{"compound": "C2 Co1 N2 S2", "space_group": "C2/m, no. 12", "system": "at p = 2 GPa", "method": "optB88-vdW+U", "total magnetic moment per atom [μ_B/atom]": 0.43}
{"compound": "Ti3Mo3Sb2", "space_group": "R32", "method": "HISS", "cell volume per atom [Å3/atom]": 16.3}
{"compound": "Pd1 Si2 Ti1", "space_group": "Pmn2₁, no. 31", "method": "r2SCAN", "cell volume per atom [Å3/atom]": 14.3}
{"compound": "Al1 Fe1 Ir1 Ta1", "space_group": "F-43m, no. 216", "method": "PET-OMat-S (machine-learned potential)", "minimum optical phonon frequency ω_min at the Γ point (imaginary modes negative) [cm-1]": 156.7}
{"compound": "Ag1 Nb8", "space_group": "I4/mmm, no. 139", "system": "ε_biax = +1% in the (001) plane", "method": "r2SCAN", "remark": "without LO-TO splitting", "highest optical phonon frequency at Γ [cm-1]": 222}
{"compound": "CuAl2-type iron digermanide", "system": "ε_biax = +1.6% in the (110) plane", "method": "PBEsol", "remark": "without LO-TO splitting", "highest optical phonon frequency at Γ [cm-1]": 291}
{"compound": "Al1 Cu1 Ga1", "space_group": "I4mm, no. 107", "method": "PBEsol", "heat of formation [eV/atom]": -0.06}
{"compound": "Ge1 Hf2", "space_group": "I4/mcm, no. 140", "method": "rev-vdW-DF2", "cell volume per atom [Å3/atom]": 19.0}